Simulation summary

Q: What does r²SCAN give for Cu2 Ge1 S3 Te1 Zn1 in #8?
A: The volume per atom is 20 Å³ per atom.

Q: What does r²SCAN give for K1 Nb1 Te2 in #194?
A: The bulk modulus B is 47 GPa.